LDA predicts that Ge in Si(001) at +1% strain under Sb at Δμ = −0.2 eV has a clearing potential of -0.925 eV, a distance to a phase boundary of 0.73 eV and a segregation energy of -0.0535 eV.